We ran r²SCAN+rVV10 on TiI4 adsorbed on H-terminated Si(111), with one H on each top Si atom (associative (non-dissociative) adsorption at 0.87 nm⁻²) and found that its minimum nonbonded I(ads)···H(surf) distance is 3.26 angstrom and its largest change in d(I–Ti) from the free to the adsorbed molecule is 0.001 angstrom.